AgCuAl2Te4 [I-4], (101) surface, ending in Cu over Te, from the bulk band edges / HSE06 / VBM depth below vacuum: 5.5 eV
SnO (tin(II) oxide) [Cmce], (111)-oriented surface, outermost layer SnO, subsurface O, from the bulk band edges / HSE06 / VBM depth below vacuum: 5.3 eV [experimental value: SnO (P4/nmm): ionisation energy 4.65 eV (film, p-type, measured in air, photoelectron spectroscopy in air)]
Al3GaN4 [Pm], (010)-oriented surface, outermost layer GaAlN2, subsurface Al2N2, from the bulk band edges / HSE06 / VBM depth below vacuum: 6.7 eV
Ba2CrFO3 [P4/nmm], (001)-oriented surface, outermost layer F, subsurface Ba, from the bulk band edges / HSE06 / VBM depth below vacuum: 2.9 eV
CdCu2SSnTe3 [Cm], (11-1)-oriented surface, outermost layer Cu, subsurface Te, from the bulk band edges / HSE06 / VBM depth below vacuum: 5.7 eV
melilite CoO7Si2Sr2, (100)-oriented surface, outermost layer O, subsurface Sr, from the bulk band edges / HSE06 / VBM depth below vacuum: 6.4 eV
Bi2Mg2Sr [P-3m1], (0001)-oriented surface, outermost layer Mg, subsurface Bi, from the bulk band edges / r²SCAN+rVV10 / VBM depth below vacuum: 3.9 eV
O6SnTa2 [C2/c], (001)-oriented surface, outermost layer O, subsurface O and O, from the bulk band edges / r2SCAN / VBM depth below vacuum: 6.7 eV
cubic scandium sesquioxide, (110)-oriented surface, outermost layer ScO2, subsurface Sc2O2, from the bulk band edges / r2SCAN / VBM depth below vacuum: 5.9 eV
Br6Eu4O [P6_3mc], (10-10)-oriented surface, outermost layer Br, subsurface 2 Br, from the bulk band edges / HSE06 / VBM depth below vacuum: 5.1 eV
SeO2 (selenious anhydride) [P2_12_12_1], (001)-oriented surface, outermost layer O, subsurface Se, from the bulk band edges / HSE06 / VBM depth below vacuum: 8.9 eV
Ba3Ca2Si2N6 [C2/c], (11-1) surface, ending in half a plane of Ca over N, from the bulk band edges / r2SCAN / VBM depth below vacuum: 1.9 eV